{"formula": "AlB₄", "sg": "Pnma", "xc": "r²SCAN", "bulk modulus K [GPa]": 183}
{"formula": "Ti₂C", "sg": "I4₁/amd", "xc": "r²SCAN", "bulk modulus K [GPa]": 169}
{"formula": "TaIrAs", "sg": "Pnma", "xc": "r²SCAN", "bulk modulus K [GPa]": 234}
{"formula": "Al₄BiSb₃", "sg": "I4̄2m", "xc": "r²SCAN+rVV10", "bulk modulus K [GPa]": 55}
{"formula": "Hf₂Zr₅B₄N₄", "sg": "R3̄m", "xc": "PBEsol", "bulk modulus K [GPa]": 241}
{"formula": "Mo₅TcGe₆Si₆", "sg": "Cmm2", "xc": "r²SCAN", "bulk modulus K [GPa]": 186}
{"formula": "Ag7Al7TcHF32", "sg": "P1", "xc": "r²SCAN", "bulk modulus K [GPa]": 52}
{"formula": "MgTi₂B₆", "sg": "C2/m", "xc": "PBEsol", "bulk modulus K [GPa]": 221}
{"formula": "Ba₃SiO₄(O₂)", "sg": "C2/c", "xc": "r²SCAN", "bulk modulus K [GPa]": 57}
{"formula": "PbSe2", "sg": "I4/mcm", "xc": "r²SCAN+rVV10", "bulk modulus K [GPa]": 54}
{"formula": "CeTh₃O₈", "sg": "R3̄m", "xc": "r²SCAN", "bulk modulus K [GPa]": 197}
{"formula": "La₁₆Al₇N₁₂", "sg": "P3̄m1", "xc": "LDA", "bulk modulus K [GPa]": 98}
{"formula": "MgZrSb", "sg": "P4/nmm", "xc": "r²SCAN+rVV10", "bulk modulus K [GPa]": 77}
{"formula": "Sr4PtBO3N", "sg": "P4/nmm", "xc": "r²SCAN+rVV10", "bulk modulus K [GPa]": 109}
{"formula": "Mg₂Ir₃Te₆", "sg": "P3̄1m", "xc": "PBEsol", "bulk modulus K [GPa]": 69}
{"formula": "Bi₂GeTe₄", "sg": "R3̄m", "xc": "r²SCAN+rVV10", "bulk modulus K [GPa]": 32}
{"formula": "WFeAl₂Si₂", "sg": "F222", "xc": "r²SCAN", "bulk modulus K [GPa]": 194}
{"formula": "Cs₅LaBi₄Te₁₀", "sg": "C2/m", "xc": "r²SCAN+rVV10", "bulk modulus K [GPa]": 28}
{"formula": "H₄Si₂C₂OF₂", "sg": "Imm2", "xc": "r²SCAN+rVV10", "bulk modulus K [GPa]": 23}
{"formula": "Hf₂ZrTi₂Os₅Ir₅Al₅", "sg": "I4̄m2", "xc": "r²SCAN", "bulk modulus K [GPa]": 247}
{"formula": "SrSnAs", "sg": "P4/nmm", "xc": "r²SCAN+rVV10", "bulk modulus K [GPa]": 44}
{"formula": "Ba₃VSe₅", "sg": "P6₃/mcm", "xc": "r²SCAN+rVV10", "bulk modulus K [GPa]": 41}
{"formula": "LiIn5Se4S4", "sg": "F-43m", "xc": "r²SCAN+rVV10", "bulk modulus K [GPa]": 63}
{"formula": "W7S22", "sg": "P1", "xc": "r²SCAN+rVV10", "bulk modulus K [GPa]": 34}